formula, symmetry, system, theory, remark, result
Te2MoO9, P4/mmm, -, RPBE, doubtful: it includes the strain energy of another functional's geometry, formation energy from the elements -0.9 eV atom⁻¹
WMoSe4, -, "free-standing 2D crystal, +1% biaxial strain in its plane", HSE06, -, VBM depth below vacuum 5.7 eV
HfVN2, P4/mmm, -, PBEsol, -, formation energy from the elements -1.5 eV atom⁻¹
Ru4GeSi3, R3, -, LDA, -, calculated lowest direct bandgap 0.279 eV